{"compound": "V4P3", "space_group": "Cmcm, No. 63", "method": "r2SCAN meta-GGA", "Fermi-level density of states [per eV per atom]": 0.57}
{"compound": "YPd5Si2", "space_group": "Immm", "method": "r2SCAN meta-GGA", "Fermi-level density of states [per eV per atom]": 0.38}